Formula & Symmetry & System & Method & Remark & Result \\
\hline
amorphous In-Ga-Zn-O (In:Ga:Zn = 2:1:3) & - & O atom (bonded to 2 In, 1 Ga and 1 Zn; 3.93 Å from the defect) at interstitial H (charge -1; as a hydroxyl; nearest metals Ga at 2.3 Å, In at 2.7 Å, Zn at 2.7 Å, In at 2.9 Å and In at 3.0 Å) & HSE06 on r²SCAN geometries & such values missed their lab check; a learned potential made the glass; the structure isn't a minimum in HSE06; it may ionize in a larger cell; metals trap two of the electrons, and in HSE06 such forms are almost never as stable as charge +1 & electric quadrupole coupling constant C_Q of the O-17 nucleus -2.09 MHz \\
amorphous In-Ga-Zn-O (In:Ga:Zn = 2:1:1) & - & Ga atom (with a share of the trapped electrons; neighbours O at 1.94, 2.04 and 2.04 Å; H at 1.73 Å; nearest metal In at 2.66 Å; 1.53 Å from the defect) at an O vacancy holding one H (charge -1; as H on metal; the missing O was bonded to 1 In, 1 Ga and 1 Zn; nearest metals Ga at 1.5 Å, In at 1.9 Å, Zn at 2.4 Å, Ga at 3.4 Å and Ga at 3.6 Å) & r²SCAN & such values missed their lab check; a learned potential made the glass; it may ionize in a larger cell; metals trap two of the electrons, and in HSE06 such forms are almost never as stable as charge +1 & ⁷¹Ga quadrupole coupling constant (C_Q) 15.0 MHz; asymmetry ηQ of the quadrupole coupling tensor 0.67 \\
reaction Ru(Me-amd)2(CO)2* → Ru(Me-amd)2(CO)* + CO* on Ru(10-15) precovered with 5.9 NH per nm² & - & 1.69 nm² cell, Me-amd: N,N'-dimethylacetamidinate & harmonic transition-state theory on RPBE//rev-vdW-DF2 & the layer rearranges into a higher form than its reference, and a lower one may exist; the search may have missed a lower arrangement of the layer; any barrier to entering the layer is left out; may be too fast, as any rise to the separated fragments isn't counted & log10 of the probability of reaction per impinging gas molecule at 300 °C, provided the layer does not block it -28.0 \\
Si vacancy close to the interface between pseudomorphic Si and the underlying Si0.75Ge0.25(001) & - & d_int = 7.6 Å in Si0.75Ge0.25 (interface #1), 1NN shell: 1 Ge, 3 Si & r²SCAN & one site in one model; one charge is only metastable; the same calculation in HSE06 missed its lab check & +2/+1 trap level above the Si0.75Ge0.25 valence band edge -0.20 eV \\
H diffusion along the coincidence interface of Rh(111) with bcc Ta(110) & - & matched at 6:5 surface cells, rotated by 19.5°, Ta strained by -0.4% and -2.4% & r²SCAN & this method missed its lab check; an idealized interface; metastable, as the host can rebuild around the defect & substitutional hydrogen energy relative to the most stable hydrogen state there 1.03 eV \\
amorphous In-Zn-O with In:Zn = 5:1 & - & O atom (bonded to 3 In; 2.87 Å from the defect) at an O vacancy (charge 0; the missing O was bonded to 4 In; nearest metals In at 1.9 Å, In at 1.9 Å, In at 2.3 Å, In at 2.4 Å and In at 3.8 Å) & HSE06 on r²SCAN geometries & such values missed their lab check; a learned potential made the glass; it may ionize in a larger cell & electric quadrupole coupling constant C_Q of the O-17 nucleus 6.84 MHz \\
α-aluminum oxide & - & magnesium–nitrogen defect pair (MgAl–NO), lowest-energy structure taken separately for each charge & HSE06 & the supercell may bias an open shell's anisotropy; not checked against measurements & change in formation energy per unit tensile biaxial strain in the (001) plane for charge state -1 with the Fermi level at the valence band maximum -276 meV/%; strain derivative of the defect formation energy for uniaxial stress along [100] (tensile strain positive), charge state -1, EF at the VBM, minimum over defect orientations -107 meV/%; strain coefficient of the formation energy (tension positive) for uniaxial loading along [100] with free lateral relaxation, most positive over orientations, charge -1, Fermi level at EV -87 meV/% \\
bare W(110) & - & C atom (in C12H30MoN4; bonded to 3 H and C; one of 6 alike) of reacted Mo(NtBu)2(NMe2)2 (split into C10H24MoN3 (on W) and C2H6N (on W)), coverage 0.67 per nm² & PBEsol ΔSCF on r²SCAN+rVV10 geometries & not checked against measurements; other products may be lower & core-level C 1s binding-energy shift (relative to C bonded to 3 H and C in gaseous Mo(NtBu)2(NMe2)2, after adding the adsorbate-free surface's work function) -0.66 eV \\
an SnS-type monolayer of Pb2SeTe (Pb and Se above, Pb and Te below) & - & second-lowest form kept from a search in a 2×2 cell, on the polar form's lattice, space group Cmm2 & r²SCAN+rVV10 & not checked against measurements; only roughly relaxed, and may have returned to the polar or another known form & ΔE vs. the polar structure 6.00 meV per 4-atom cell; magnitude of the electrostatic potential drop across it 0.13 V; thickness measured from the bottom atomic plane to the top atomic plane 3.05 Å \\
Al & Fm-3m & He migration by the interstitial mechanism & r²SCAN+rVV10 + harmonic transition-state theory on rescaled r²SCAN geometries and vibrations & not checked against measurements; rough, as the barrier is comparable to kT; most of the impurity would be trapped at vacancies, so a measured diffusivity would be lower & base-10 logarithm of the diffusivity D (m²/s) at 100 °C -7.8; base-10 logarithm of the diffusivity D (m²/s) at 400 °C -7.2; base-10 logarithm of the diffusivity D (m²/s) at 800 °C -6.9; apparent activation energy of the diffusion coefficient at 400 °C 0.10 eV; common logarithm of the diffusion frequency factor D₀ in m²/s at 400 °C -6.5 \\
amorphous In-Ga-Zn-O (In:Ga:Zn = 3:2:1) & - & O atom (neighbours Ga at 1.95 Å (which has 4 O), Zn at 2.04 Å (4 O), In at 2.20 Å (5 O), In at 2.29 Å (7 O); 2.91 Å from the defect) at an O vacancy holding one H (charge -1; as H on metal; the missing O was bonded to 1 In, 1 Ga and 2 Zn; nearest metals Ga at 1.8 Å, Zn at 1.8 Å, In at 2.4 Å, Zn at 2.4 Å and Ga at 2.6 Å) & r²SCAN & not checked against measurements; a learned potential made the glass; it may ionize in a larger cell; metals trap two of the electrons, and in HSE06 such forms are almost never as stable as charge +1; without the cell's charged background, about 0.2 eV higher per unit of positive charge; with the core hole its sign may differ & initial-state contribution to the O 1s binding energy shift from the average over O atoms in the defect-free film 0.27 eV; O 1s binding energy shift in the initial-state approximation, relative to the same atom without the defect 0.32 eV \\
zinc on the hafnium site near the interface of a-HfO2 on a-InGa3Zn2O8 & - & site in the amorphous HfO2 film, 1.3 Å off interface 2, CN = 6 (O) & HSE06 & one site in one model; this method missed its lab check & Fermi-contact term A_iso for O-17, atom of highest spin density, q = 0 -23.0 MHz \\
a-Ga2O3 & - & O atom (bonded to 3 Ga; 3.81 Å from the defect) at an O vacancy (charge +2; the missing O was bonded to 3 Ga; nearest metals Ga at 1.6 Å, Ga at 2.0 Å, Ga at 2.1 Å, Ga at 3.6 Å and Ga at 3.6 Å) & r²SCAN & such values missed their lab check; a learned potential made the glass; includes a lasting rearrangement of the glass & electric quadrupole coupling constant C_Q of the O-17 nucleus 6.68 MHz; asymmetry ηQ of the quadrupole coupling tensor 0.52 \\
RuAl & Pm-3m & Si migration by the vacancy mechanism, starting from Si on Ru's site and a vacancy of Ru, whose lowest pair has Si moved to Al's site & PBEsol on r²SCAN geometries & not checked against measurements; the host rearranges differently round the pair and the lone vacancy & binding energy of the solute–vacancy pair (positive values mean binding) 1.16 eV \\
4H-silicon carbide & - & silicon–fluorine defect pair (Si(C)–F(i)), at a hexagonal (h) C lattice site, total spin moment 1 μB in the 0 charge state and 0 μB in the -1 charge state & HSE06 + one-dimensional multiphonon theory & one charge is never the lowest (negative U); from an extrapolated curve; other routes probably dominate; near or past the s-wave limit, so it only shows fast capture; such values missed their lab check badly, and real capture can be far faster & direct multiphonon hole capture cross-section at room temperature, charge state -1 8.7e-15 cm²; direct multiphonon hole capture cross-section at 150 K, charge state -1 1.2e-14 cm²; direct multiphonon hole capture cross-section at 450 K, charge state -1 9.8e-15 cm²; nonradiative hole capture coefficient at room temperature, direct multiphonon emission, for a centre initially in charge state -1 7.9e-08 cm³/s; thermal activation energy of σp near 300 K, hole capture by the defect in charge state -1 0.00 eV \\
Ga–N bond cleavage in GaCl2(H2O)-NH2 (a cluster model of GaN) by HCl in aqueous solution & - & 1 M pre-complexed etchant, +3 explicit H2O, new metal-ligand bond forms first & r²SCAN-D4/SMD//B3LYP-D4 & this method missed its lab check; includes the metal's uptake of water; the metal may hold too few waters & ΔG‡(TS1) vs. separated reactants (Ga–Cl formation, 25 °C) 15.3 kJ mol⁻¹; G(TS2) − G(separated reactants) for Ga–N bond breaking with H transfer at 25 °C 33.7 kJ mol⁻¹ \\
La_i in amorphous HfSiO4 & - & in the +3 charge state, mean over the most stable site of each cell & r²SCAN & a learned potential made the glass & atoms-in-molecules (AIM) charge on La 2.29 e; net spin magnetization 0.0 μB \\
amorphous In-Ga-Zn-O (In:Ga:Zn = 3:1:1) & - & In atom (bonded to 6 O; 2.67 Å from the defect) at interstitial H (charge -1; as a hydroxyl; nearest metals Ga at 2.5 Å, In at 2.7 Å, Ga at 2.7 Å, In at 2.9 Å and Ga at 3.1 Å) & LAK on r²SCAN geometries & such values missed their lab check, which had only other elements; a learned potential made the glass; it may ionize in a larger cell; metals trap two of the electrons, and in HSE06 such forms are almost never as stable as charge +1; includes a lasting rearrangement of the glass & ¹¹⁵In NQCC (C_Q) 153 MHz \\
HfZrO4 (HZO) & Pc, no. 7 & tantalum–yttrium defect pair (TaHf–YZr), polar orthorhombic phase, Hf and Zr in alternate (001) planes, charge +1, spin 1/2, about C1 symmetry, nucleus: O with 2 Hf at 2.05 to 2.28 Å and 1 Zr at 2.17 Å, 2.39 Å from the atom with the most spin & HSE06 & a lower, rearranged state exists & smallest-magnitude principal value of the ¹⁷O hyperfine tensor 6.39 MHz; ¹⁷O A-tensor eigenvalue of intermediate magnitude 7.16 MHz; largest-magnitude principal value of the ¹⁷O hyperfine tensor -119 MHz; core-polarization contribution to the ¹⁷O isotropic hyperfine coupling constant 36.1 MHz \\
Si(100)-(2×1), with one OH and one H on each dimer, and every OH on the same side of the row & - & N atom (in C6H18N3Sn; bonded to 2 C and Sn; one of 3 alike) of the adsorbed product of the step O-H* + Sn(NMe2)4 → O-Sn(NMe2)3* + HNMe2, coverage 0.85 per nm² & r²SCAN ΔSCF on r²SCAN+rVV10 geometries & its lab check passed, but had no case like this; the surface is metastable, as it has a lower form; the product may have lower forms & N 1s BE (vs. E_vac of the adsorbate-free surface, one-point calibration to experiment) 403.24 eV \\
one H atom on a free-standing trigonal-prismatic (1H) WSe2 monolayer with one missing Se in each face at the closest possible spacing & - & permeation TS & r²SCAN+rVV10 & - & distance from the centre plane of the sheet 0.00 Å; partial charge on H (Bader) -0.68 e; magnetic moment on H within the projector augmented-wave sphere 0.00 μB; nearest-neighbour H(guest)–W(sheet) separation 1.79 Å; maximum displacement of the membrane atoms 0.27 Å; energy cost of deforming the sheet 0.72 eV \\
the gas-phase dissociation ScCl2(NEt2)⁻ → ScCl(NEt2) + Cl⁻ & - & - & ωB97M-V//ωB97X-D3(BJ) & not checked against measurements & energy of dissociation at 0 K 2.84 eV \\
IrSi (iridium monosilicide) & Pnma, no. 62 & isolated [010] wire in vacuum, 1.05 nm in diameter,, 20-atom Ir10Si10 repeat unit & r²SCAN & not checked against measurements; magnetic here, unlike the bulk, perhaps spuriously & per-atom excess energy E_exc vs. bulk (0 K) 0.880 eV/atom; excess energy per unit nominal surface area at 0 K 2.62 J/m2 \\
gaseous Nb(SiMe3)Cl4⁺ & - & doublet, rearranged, cation of: tetrachloro(trimethylsilyl)niobium & ωB97X-D3(BJ) & - & ZPE 3.212 eV \\